compound  space group  case  theory  remark  result
iron tetrafluoride  R-3, No. 148  -  r²SCAN+U+rVV10  -  max. atomic moment 3.18 μ_B; magnetisation μ0M 0.00 T; energy by which FM order is favored over the best competing order -14.8 meV per magnetic atom
Li13Co6RuO20  Cm, No. 8  -  r²SCAN+U  the magnetic order is undecided  magnetic moment per atom 0.00 μ_B/atom
Si3P4S12  I-43d  -  r²SCANh  -  heat of formation -0.43 eV atom⁻¹
BaCaTiO4  C2/m, No. 12  -  DFT (PBE)  -  magnetic moment per atom 0.00 μ_B/atom
KMnGa2As  P4/nmm  double counting: fixed, kelvin: 600  PBEsol+DMFT at 600 K with a fixed double counting  -  relative DMFT spectral weight of the magnetic ions at the poorer gap edge (taken as 0 for no gap or a gap set by a wide band) 0.0 %
Li5MgSnBi  R3m, No. 160  -  DFT (PBE)  -  heat of formation -0.44 eV atom⁻¹
PrFeCo4  Cmmm, No. 65  -  DFT (r2SCAN)  4f moments left out  max. atomic moment 2.87 μ_B; magnetisation μ0M 1.18 T; Fermi-level spin polarization magnitude 65 %; energy by which FM order is favored over the best competing order 158 meV per magnetic atom
AgNiF4  C2/m  -  r²SCAN+U  -  magnetic moment per atom 0.17 μ_B/atom
CaMnO4H3  P-1, No. 2  -  r²SCAN+U+rVV10  -  magnetic moment per atom 0.00 μ_B/atom
Ag2ZnCl4  I-42m, No. 121  -  HSEsol  -  heat of formation -0.89 eV atom⁻¹
titanium dibromide  P-3m1, No. 164  -  r²SCAN+rVV10  -  mean atomic volume 26.0 Å³/atom
CuAuO2  P21/c  -  DFT (r2SCAN)  -  mean atomic volume 12.2 Å³/atom
Li2MgHg  F-43m, No. 216  -  DFT (r2SCAN)  -  crystal density 5.43 g/cm3; cohesion energy 1.63 eV atom⁻¹; Fermi-level density of states 0.33 per eV per atom
SrCa4O5  I4/m  -  hybrid DFT (HSE06)  -  calculated Eg 5.17 eV
NaCaCrF6  P6_322, No. 182  -  DFT (PBEsol)  -  crystal density 3.13 g/cm3
K2AsH  Cmcm  -  r²SCAN+rVV10  -  mean atomic volume 30.7 Å³/atom